AlN constrained to the flat-layered hexagonal structure with B (25% of total cations) progressively filling consecutive cation layers stacked along [0001], Al₃₆B₁₂N₄₈ cell at its equilibrium lattice parameters; HSE06 on r2SCAN+rVV10 geometries (remark: this method missed its lab check); calculated VBM–CBM gap (counting any defect levels) 4.25 eV
a stack of MoS2, WS2 and WS2 (bottom to top) in AbA BaB AbA stacking, sites lettered from the bottom, anions in capitals, strained to a common lattice; HSE06 on r2SCAN+rVV10 geometries (remark: not checked against measurements); calculated VBM–CBM gap 1.45 eV
polar orthorhombic (Pca21) ZrO₂ with Ti on 6.25% of the cation sites, film orientation (111), +1% biaxial strain, Zr₃₀Ti₂O₆₄ simulation cell, one quasi-random structure; LDA (remark: not checked against measurements); calculated VBM–CBM gap (counting any defect levels) 3.03 eV
parallel bilayer of GaS on H-MoTe2 in AbA BccB stacking, stacking order: bottom → top, anions: uppercase, in-plane lattices: strained to match; HSE06 on r2SCAN+rVV10 geometries (remark: not checked against measurements); calculated VBM–CBM gap 1.47 eV
a bilayer of H-MoSTe (Te-Mo-S from the bottom) on WSe2 in AbA CbC stacking, sites lettered from the bottom, anions in capitals, strained to a common lattice; HSE06 on r2SCAN+rVV10 geometries (remark: not checked against measurements); calculated VBM–CBM gap 1.27 eV
perovskite-type SrHfO₃ with 2 N and 1 vacancy, both on the O sublattice, per 8 formula units, energetically preferred among sampled configurations, mechanically free, P1 structure; HSE06 on r2SCAN+rVV10 geometries (remark: not checked against measurements); calculated VBM–CBM gap 3.48 eV
Fe-doped m-HfO₂ (P21/c), 12.5 cat% Fe, with 3.12% compensating O vacancies, 0 GPa, Hf₂₈Fe₄O₆₂ quasirandom supercell, single configuration; r2SCAN+rVV10 (remark: not checked against measurements); calculated VBM–CBM gap (counting any defect levels) 1.75 eV
wurtzite AlN:Si with 6.25% cation-site substitution and 2.08% of cation sites vacant for charge compensation, zero pressure, single Al₄₄Si₃N₄₈ SQS realization, uniform (no nucleation or domain walls) switching through the layered hexagonal structure; HSE06 on r2SCAN+rVV10 geometries; calculated VBM–CBM gap (at the transition state) 4.40 eV
tetragonal (P42/nmc) phase of HfO₂ doped with Y on 18.8% of cation sites, with 4.69% of the O sites vacant for charge compensation, 0 GPa, Hf₂₆Y₆O₆₁ quasirandom supercell, single configuration; HSE06 (remark: not checked against measurements; the tetragonal cell is distorted, and is tetragonal only on average; nearer to cubic than to tetragonal); calculated VBM–CBM gap (counting any defect levels) 5.90 eV
Ca-Zr co-doped h-BN-like AlN (16.7% Ca, 16.7% Zr of cation sites), constrained to be planar, 0 GPa, Al₃₂Ca₈Zr₈N₄₈ quasirandom supercell, single configuration; PBEsol (remark: the same calculation in HSE06 missed its lab check); calculated VBM–CBM gap (counting any defect levels) 0.70 eV
GaN with 25% cation-site Sc doping in the layered-hexagonal (h-BN-type) phase, layers held planar, 0 GPa, Ga₃₆Sc₁₂N₄₈ quasirandom supercell, single configuration; LDA (remark: the same calculation in HSE06 missed its lab check); calculated VBM–CBM gap (counting any defect levels) 1.82 eV
wurtzite-structure Al₀.₆₇Sc₀.₃₃N containing 8.33 at.% zinc and 8.33 at.% hafnium relative to total cations, 0 GPa, Al₂₄Sc₁₆Hf₄Zn₄N₄₈ quasirandom supercell, single configuration; HSE06 (remark: this method missed its lab check); calculated VBM–CBM gap (counting any defect levels) 3.42 eV